Calculated properties

Calculations on the reaction C5HF6O2* + H2O → Hhfac + OH* at a full inhibitor layer of hexafluoroacetylacetone (enol) (bound by Hhfac + NH2* → C5HO2F6* + NH3; 1.7 per nm²) on amorphous Si3N4 with 4.3 NH2 and 4.3 NH per nm² (1.16 nm² cell, gas at 10 Pa) with transition-state theory on optB88-vdW//r²SCAN+rVV10 (remark: r2SCAN+rVV10 missed its lab check on layers' densities and losses; its edge-sharing tetrahedra may be unusually reactive; one patch of a glass that a learned potential made; the slab has a lower form) yield an Arrhenius activation energy for reaction from the adsorbed state (250 °C) of 1.10 eV, a log10 of the rate constant from the adsorbed state in s⁻¹ at 250 °C of -0.2, a log10 of the backward rate constant (s⁻¹) at 250 °C of -2.4, an Arrhenius desorption energy E_des of the gaseous product, T = 250 °C of 0.94 eV, a log10 k_des (k_des in s⁻¹) for the gaseous product at 250 °C of 8.2 and a log10 of the reactive sticking coefficient at 250 °C of -13.1.

With transition-state theory on HSE06-D3(BJ)//r²SCAN+rVV10, we obtain for the reaction O-H* + MoCl5 → O-MoCl4* + HCl at a full inhibitor layer of pinacolborane (bound by HBpin + H* → BC6H12O2* + H2; 2.8 per nm²), less one molecule per cell, on a-SiO2 with an OH site density of 4.1 sites/nm² (1.45 nm² cell, gas at 10 Pa) (remark: not checked against measurements; one patch of a glass that a learned potential made; the slab has a lower form; with estimated vibrations) an Arrhenius activation energy for reaction from the adsorbed state (400 °C) of 1.05 eV, a log10 of the rate constant from the adsorbed state in s⁻¹ at 400 °C of 4.2, a log10 of the backward rate constant (s⁻¹) at 400 °C of 7.9, an Arrhenius desorption energy E_des of the gaseous product, T = 400 °C of 0.25 eV, a log10 k_des (k_des in s⁻¹) for the gaseous product at 400 °C of 12.5 and a log10 of the reactive sticking coefficient at 400 °C of -6.7.

With transition-state theory on optB88-vdW//r²SCAN+rVV10, we obtain for the reaction Ru(tmm)(CO)3 → Ru(tmm)(CO)2* + CO* (Ru(tmm)(CO)3 = tricarbonyl(trimethylenemethane)ruthenium) at a full inhibitor layer of methanethiol (bound by MeSH → CH3S* + ½ H2; 6.3 per nm²) on clean Ru(0001) (1.57 nm² cell, gas at 10 Pa) (remark: not checked against measurements; from a constrained structure, not a true saddle; the inhibitors move aside, over an unknown barrier; the top may be a constrained point on the way into the layer; with estimated vibrations) an Arrhenius activation energy for reaction from the adsorbed state (250 °C) of 1.95 eV, a log10 of the rate constant from the adsorbed state in s⁻¹ at 250 °C of -5.9 and a log₁₀ of the forward reaction rate per surface site (s⁻¹) at 250 °C, back reaction ignored of -16.5.

With transition-state theory on optB88-vdW//r²SCAN+rVV10, we obtain for the reaction [CH3S]* + HfCl4 → Cl* + [CH3S]HfCl3 at a full inhibitor layer of methanethiol (bound by MeSH → CH3S* + ½ H2; 8.1 per nm²), less one molecule per cell, on clean W(110) (1.48 nm² cell, gas at 10 Pa) (remark: not checked against measurements; a lower path may exist; the reference layer relaxed to a lower form; with estimated vibrations) an Arrhenius activation energy for reaction from the adsorbed state (250 °C) of 1.34 eV, a log10 of the rate constant from the adsorbed state in s⁻¹ at 250 °C of -1.6 and a log10 of the reactive sticking coefficient at 250 °C of -14.1.

With transition-state theory on r²SCAN+rVV10, we obtain for the reaction Mo(NMe2)4 → C8H23MoN4* + H* (by C-H scission, on the surface's metal atoms; Mo(NMe2)4 = tetrakis(dimethylamido)molybdenum) at a full inhibitor layer of acetic acid (bound by AcOH → C2H3O2* + ½ H2; 5.6 per nm²) on bare TiN(100) (1.78 nm² cell, gas at 10 Pa) (remark: not checked against measurements; from a constrained structure, not a true saddle; its electronic state is in doubt; with estimated vibrations) an Arrhenius activation energy for reaction from the adsorbed state (250 °C) of 3.26 eV, a log10 of the pre-exponential factor for the reaction from the adsorbed state in s⁻¹ at 250 °C of 8.0 and a log10 of the rate constant from the adsorbed state in s⁻¹ at 250 °C of -23.4.

Calculations on the reaction Mo(CO)6 → Mo(CO)5* + CO at a full inhibitor layer of bis(dimethylamino)dimethylsilane (bound by SiMe2(NMe2)2 + H* → SiC4H12N* + C2H7N; 1.8 per nm²) on amorphous Al2O3 with 7.2 OH per nm² (1.11 nm² cell, gas at 10 Pa) with transition-state theory on r²SCAN+rVV10 (remark: not checked against measurements; one patch of a glass that a learned potential made; the slab has a lower form; with estimated vibrations) yield an Arrhenius activation energy for reaction from the adsorbed state (250 °C) of 1.51 eV, a log10 of the pre-exponential factor for the reaction from the adsorbed state in s⁻¹ at 250 °C of 11.6, a log10 of the rate constant from the adsorbed state in s⁻¹ at 250 °C of -2.9, a log10 of the backward rate constant (s⁻¹) at 250 °C of 6.7 and a log10 of the reactive sticking coefficient at 250 °C of -15.2.

With transition-state theory on rev-vdW-DF2//r²SCAN+rVV10, we obtain for the reaction O-H* + ZrCl4 → O-ZrCl3* + HCl on a-HfO2 with an OH site density of 6.7 sites/nm² (1.19 nm² cell, gas at 10 Pa) (remark: this method missed its lab check on sticking probabilities; includes a surface proton's move; one patch of a glass that a learned potential made; with estimated vibrations) an Arrhenius activation energy for reaction from the adsorbed state (250 °C) of 0.81 eV, a log10 of the rate constant from the adsorbed state in s⁻¹ at 250 °C of 5.1 and a log10 of the backward rate constant (s⁻¹) at 250 °C of 10.9.